Calculated properties

At the r²SCAN+rVV10 level, K2CaSi4O10 [P-1] shows a formation energy of -3.00 eV per atom.